Simulation summary

We ran DFT (r2SCAN) on ordered Al0.75In0.25N (No. 8) and found that its conduction-band effective mass is 0.26 m_0.
When Cd2Mg5O7 (No. 139) (-3% (001) biaxial strain) is calculated with DFT-PBE, the conduction-band effective mass is 0.28 m_0.
When Mg2SnSiO6 (Cm) is calculated with DFT-PBEsol, the conduction-band effective mass is 0.40 m_0.
When GaCuSiO4 (No. 9) (ε_biax = +1% in the (001) plane, all other strains zero) is calculated with r2SCAN+D4, the conduction-band effective mass is 1.07 m_0.
When ordered NaBr0.75Cl0.25 (No. 221) (+2% (001) biaxial strain) is calculated with optB88-vdW, the conduction-band effective mass is 0.34 m_0.
When Cd2Zn3Se2Te3 (Cm) is calculated with DFT (r2SCAN), the conduction-band effective mass is 0.10 m_0.
When a sheet of BiSrO2F is calculated with LAK, the conduction-band effective mass is 0.22 m_0.
We ran DFT-PBE on Ti3ZrSr4O12 (No. 47) (pressure: 6 GPa) and found that its conduction-band effective mass is 0.58 m_0.
We ran DFT-PBE on AlBiSc2O6 (No. 8) and found that its conduction-band effective mass is 1.07 m_0.
We ran RPBE on Nb2LiNaO6 (No. 146) (pressure: 3 GPa) and found that its conduction-band effective mass is 1.27 m_0.
We ran DFT (LDA) on ordered Ge0.5Si0.5C (No. 115) and found that its conduction-band effective mass is 0.30 m_0.
We ran PBE+D3(BJ) on SnHf3S8 (No. 164) (+1% (0001) biaxial strain) and found that its conduction-band effective mass is 0.54 m_0.
We ran GLLB-SC on a sheet of W3S4Se2 (+1.2% in-plane biaxial strain) and found that its conduction-band effective mass is 0.29 m_0.
We ran DFT (LDA) on Pb3SeO6 (No. 11) and found that its conduction-band effective mass is 1.11 m_0.
We ran DFT (r2SCAN) on AlGaIn2S6 (No. 187) (pressure: 0.5 GPa) and found that its conduction-band effective mass is 0.15 m_0.
We ran WC on Pb4SeSTe2 (P2/m) (remark: doubtful) and found that its conduction-band effective mass is 0.13 m_0.